Simulation summary

InAlP2 (space group P-4m2) by r2SCAN+D3(BJ) => volume 22.7 Å³/atom
CsCoCrF7 (space group Cmcm) by PBE+U => largest spin moment on one atom 2.780 μB
SrCu2Ga (space group R-3m) by r2SCAN+rVV10 => calculated band gap 0.00 eV
KCoF3 (space group P4/mmm), at a pressure of 4.5 GPa by r2SCAN (remark: doubtful: the run may have ended in a false, metastable or unconverged electronic or spin state) => lattice constant a 3.959 Å, lattice constant c 3.997 Å